r2SCAN+rVV10 predicts that Ho-substituted polar orthorhombic ZrO2 with Ho on 6.25% of cation sites and 1.56% of the O sites vacant to compensate it (stress-free, one quasi-random Zr30Ho2O63 cell, single domain, axis 1 the long one and 3 along the polarization as counted from fluorite) (remark: not checked against measurements) has a piezoelectric stress constant e33 of -1.52 C m⁻², a piezoelectric stress constant e31 of -1.26 C m⁻², a piezoelectric stress constant e32 of -1.80 C m⁻², a piezoelectric stress constant e15 of -0.17 C m⁻² and a piezoelectric stress constant e24 of 0.71 C m⁻².